At the HISS level, Ga on Al's site next to a vacancy of N in wurtzite AlN (P63mc) (net spin 1 μB at charge 0 and 0 μB at charge -1, in a metastable form at charge 0) (remark: such values missed their lab check) shows a vertical transition energy for radiative electron capture, initial charge state 0 of 0.69 eV, an E_abs for electron photoemission to the conduction band from q = -1 (vertical) of 2.40 eV, a vertical emission energy for radiative hole capture at charge state -1 of 4.22 eV and a Franck-Condon photoionization energy for hole release from charge 0 of 5.93 eV.
At the HSE06 hybrid DFT level, the Sc_Hf–Va_O center in baddeleyite-type hafnium dioxide (at the O site with 3 Hf neighbors (average distance 2.08 Å), spin moment 1 μB in the 0 charge state and 0 μB in the -1 charge state, with the -1 charge state in a metastable structure) (remark: the host also self-traps holes; such energies were too low in their lab check) shows a vertical emission energy for radiative hole capture at charge state -1 of 3.59 eV and a Franck-Condon photoionization energy for hole release from charge 0 of 5.53 eV.
According to r2SCAN meta-GGA, a Ti_Y center in bixbyite yttrium(III) oxide (6-coordinate Y site, mean Y–O bond length 2.28 Å, spin-only moments 0 μB (charge +1) and 1 μB (charge 0)) (remark: such energies were too low in their lab check) has a vertical transition energy for radiative electron capture, initial charge state +1 of 0.32 eV and an E_abs for electron photoemission to the conduction band from q = 0 (vertical) of 2.54 eV.
At the HSE06 hybrid DFT level, vanadium replacing Ga in monoclinic gallia (at the Ga site with 4 O neighbors (average distance 1.84 Å), spin moment 0 μB in the +2 charge state and 1 μB in the +1 charge state, with the +1 charge state in a metastable structure) (remark: the host also self-traps holes; such energies were too low in their lab check) shows a vertical emission energy for radiative hole capture at charge state +1 of 0.65 eV and a Franck-Condon photoionization energy for hole release from charge +2 of 3.25 eV.
At the HISS level, the Si_C–Va_C center in 4H-carborundum (P6_3mc) (C_k–C_k site pair, M(q = +2) = 0 μ_B, M(q = +1) = 1 μ_B) (remark: such values missed their lab check) shows a vertical transition energy for radiative electron capture, initial charge state +2 of 1.54 eV, an E_abs for electron photoemission to the conduction band from q = +1 (vertical) of 2.76 eV, a vertical emission energy for radiative hole capture at charge state +1 of 0.92 eV and a Franck-Condon photoionization energy for hole release from charge +2 of 2.14 eV.
At the r2SCAN meta-GGA level, the Ge_Si–Se_Si center in c-elemental silicon (net spin moment: 1 μB for charge +1, 0 μB for charge 0) (remark: such energies were too low in their lab check) shows a vertical transition energy for radiative electron capture, initial charge state +1 of 0.17 eV, an E_abs for electron photoemission to the conduction band from q = 0 (vertical) of 0.20 eV, a vertical emission energy for radiative hole capture at charge state 0 of 0.58 eV and a Franck-Condon photoionization energy for hole release from charge +1 of 0.61 eV.
At the r2SCAN meta-GGA level, the Si_As–Va_As center in zinc-blende gallium monoarsenide (net spin moment: 0 μB for charge +2, 1 μB for charge +1) (remark: one charge is never the lowest (negative U); such energies were too low in their lab check) shows a vertical transition energy for radiative electron capture, initial charge state +2 of 0.45 eV and a Franck-Condon photoionization energy for hole release from charge +2 of 0.51 eV.
According to DD-r2SCAN, N on O's site in rutile SnO2 (P42/mnm) (net spin 2 μB at charge +3 and 1 μB at charge +2) (remark: it has rearranged away from the named sites; one charge is never the lowest (negative U); such values missed their lab check) has a vertical transition energy for radiative electron capture, initial charge state +3 of 0.97 eV and a Franck-Condon photoionization energy for hole release from charge +3 of 3.02 eV.
According to DD-r2SCAN, a Pt_Ti center in rutile titanium(IV) oxide (P4_2/mnm) (net spin moment: 2 μB for charge +2, 1 μB for charge +1) (remark: the spin is unsure; depends on the cell's size; such values missed their lab check) has a vertical transition energy for radiative electron capture, initial charge state +2 of 1.97 eV.
At the r2SCAN meta-GGA level, the Va_Si–H_i center in β-trisilicon tetranitride (net spin moment: 1 μB for charge -2, 0 μB for charge -3) (remark: one charge is never the lowest (negative U); such energies were too low in their lab check) shows a vertical transition energy for radiative electron capture, initial charge state -2 of 2.52 eV, an E_abs for electron photoemission to the conduction band from q = -3 (vertical) of 3.65 eV, a vertical emission energy for radiative hole capture at charge state -3 of 1.34 eV and a Franck-Condon photoionization energy for hole release from charge -2 of 2.47 eV.
At the DD-r2SCAN level, Ta on Hf's site next to interstitial H in HfZrO4 (Pc) (net spin 0 μB at charge +2 and 1 μB at charge +1) (remark: one charge is never the lowest (negative U); the pair isn't bound at some charges; the host also self-traps holes; such values missed their lab check) shows a vertical emission energy for radiative hole capture at charge state +1 of 3.80 eV and a Franck-Condon photoionization energy for hole release from charge +2 of 5.72 eV.
According to HISS, a Rh_In center in bixbyite indium sesquioxide (Ia-3) (6-coordinate In site, mean In–O bond length 2.18 Å, spin-only moments 1 μB (charge +1) and 0 μB (charge 0)) (remark: such values missed their lab check) has a vertical transition energy for radiative electron capture, initial charge state +1 of 1.08 eV and an E_abs for electron photoemission to the conduction band from q = 0 (vertical) of 2.63 eV.
According to HSE06 hybrid DFT, a C_Al center in alpha-aluminium oxide (net spin moment: 1 μB for charge +2, 0 μB for charge +1) (remark: such energies were too low in their lab check) has a vertical transition energy for radiative electron capture, initial charge state +2 of 5.98 eV and a Franck-Condon photoionization energy for hole release from charge +2 of 2.13 eV.
At the r2SCAN meta-GGA level, a Ni_Zr center in monoclinic zirconium oxide (P2_1/c) (net spin moment: 2 μB for charge 0, 1 μB for charge -1) (remark: the same atoms are lower as another defect; the spin is unsure; such energies were too low in their lab check) shows a vertical transition energy for radiative electron capture, initial charge state 0 of 2.70 eV.
According to r2SCAN meta-GGA, N on O's site in MgO (Fm-3m) (net spin 1 μB at charge +2 and 2 μB at charge +1) (remark: one charge is never the lowest (negative U); a lower electronic state was found; one charge would lose its carrier to a band; such energies were too low in their lab check) has a vertical transition energy for radiative electron capture, initial charge state +2 of 1.14 eV and a Franck-Condon photoionization energy for hole release from charge +2 of 4.56 eV.
At the HISS level, an Y_Ge center in argutite (germanium oxide) (net spin moment: 1 μB for charge 0, 0 μB for charge -1) (remark: such values missed their lab check) shows a vertical transition energy for radiative electron capture, initial charge state 0 of 2.53 eV and a Franck-Condon photoionization energy for hole release from charge 0 of 2.51 eV.
At the r2SCAN meta-GGA level, N on O's site next to interstitial H in wurtzite ZnO (P63mc) (net spin 1 μB at charge +1 and 0 μB at charge 0, in a metastable form at charge 0) (remark: one charge would lose its carrier to a band; such energies were too low in their lab check) shows a vertical transition energy for radiative electron capture, initial charge state +1 of 1.01 eV and a Franck-Condon photoionization energy for hole release from charge +1 of 0.24 eV.
At the HISS level, a Sc_B center in cubic boron monoarsenide (F-43m) (net spin moment: 1 μB for charge +1, 0 μB for charge 0) (remark: it has rearranged away from the named sites; such values missed their lab check) shows a vertical transition energy for radiative electron capture, initial charge state +1 of 1.38 eV and a Franck-Condon photoionization energy for hole release from charge +1 of 0.77 eV.
At the HSE06 hybrid DFT level, the As_N–N_i center in wurtzite gallium mononitride (P6_3mc) (net spin moment: 1 μB for charge +2, 0 μB for charge +1) (remark: it has rearranged away from the named sites; one charge is never the lowest (negative U); the pair isn't bound at some charges; such energies were too low in their lab check) shows a vertical transition energy for radiative electron capture, initial charge state +2 of 1.40 eV, an E_abs for electron photoemission to the conduction band from q = +1 (vertical) of 2.67 eV, a vertical emission energy for radiative hole capture at charge state +1 of 0.54 eV and a Franck-Condon photoionization energy for hole release from charge +2 of 1.81 eV.
At the r2SCAN meta-GGA level, a Re_In center in zinc-blende indium monophosphide (F-43m) (net spin moment: 1 μB for charge +1, 0 μB for charge 0) (remark: such energies were too low in their lab check) shows a vertical transition energy for radiative electron capture, initial charge state +1 of 0.56 eV, an E_abs for electron photoemission to the conduction band from q = 0 (vertical) of 0.74 eV, a vertical emission energy for radiative hole capture at charge state 0 of 0.29 eV and a Franck-Condon photoionization energy for hole release from charge +1 of 0.47 eV.
At the HSE06 hybrid DFT level, a vacancy of O in rhombohedral LaAlO3 (R-3c) (net spin 1 μB at charge +1 and 0 μB at charge 0) (remark: such energies were too low in their lab check) shows a vertical transition energy for radiative electron capture, initial charge state +1 of 0.53 eV, an E_abs for electron photoemission to the conduction band from q = 0 (vertical) of 2.63 eV, a vertical emission energy for radiative hole capture at charge state 0 of 2.84 eV and a Franck-Condon photoionization energy for hole release from charge +1 of 4.93 eV.